Calculated properties

| formula | symmetry | functional | remark | ΔE$_{mix}$ vs. R$\bar{3}$m MgYPd$_{4}$Sn$_{2}$ and R$\bar{3}$m MgYPd$_{4}$Pb$_{2}$ [meV atom⁻¹] |
|---|---|---|---|---|
| PbSnPd$_{4}$YMg | C2/m, No. 12 | BEEF-vdW | doubtful: it includes the strain energy of another functional's geometry | -2.229 |